DFT results

With r2SCAN + T-matrix and Boltzmann transport, we obtain for B at an interstitial site (B_i) in 3C-silicon carbide (F-43m) (charge state +3, free-carrier scattering neglected) (remark: this method missed its lab check on dopants that give free carriers; the defect's scattering is probably a little low; may not be converged in the phonon mesh) a number density of defects degrading the 300 K lattice thermal conductivity by 10% of 1.3e+19 per cm³ and a number density of defects degrading the 300 K lattice thermal conductivity by 50% of 4.3e+20 per cm³.
With r2SCAN + T-matrix and Boltzmann transport, we obtain for Li on In's site in ZnInGaO4 (R3m) (ordered model, charge -2, no free-carrier scattering, averaged over directions) (remark: this method missed its lab check on dopants that give free carriers; the defect's scattering is probably a little low; the real, disordered material conducts heat much less well; rough, as an atom is too loosely held to be harmonic) a number density of defects degrading the 300 K lattice thermal conductivity by 10% of 3.6e+19 per cm³ and a number density of defects degrading the 300 K lattice thermal conductivity by 50% of 5.6e+20 per cm³.
With r2SCAN + T-matrix and Boltzmann transport, we obtain for Au on In's site in zinc-blende InP (F-43m) (neutral, 2 unpaired electrons) (remark: this method missed its lab check; leaves out scattering by the defect's spin or reorientation; sensitive to a small gap between the defect's levels) a number density of defects degrading the 300 K lattice thermal conductivity by 10% of 7.3e+17 per cm³ and a number density of defects degrading the 300 K lattice thermal conductivity by 50% of 1.2e+19 per cm³.
With r2SCAN + T-matrix and Boltzmann transport, we obtain for a Re atom occupying an Al lattice site (ReAl) in α-alumina (defects with charge +1 and 3 unpaired electrons, no phonon scattering by free carriers, mean over crystal directions) (remark: this method missed its lab check on dopants that give free carriers; the defect's scattering is probably a little low; leaves out scattering by the defect's spin or reorientation; may not be converged in the phonon mesh) a number density of defects degrading the 300 K lattice thermal conductivity by 10% of 1.3e+19 per cm³ and a number density of defects degrading the 300 K lattice thermal conductivity by 50% of 2.4e+20 per cm³.